Formula; Space group; Theory; Shear modulus G [GPa]; Young's modulus E [GPa]
HfSr2Se4; Pbam; r2SCAN+rVV10; 27; 70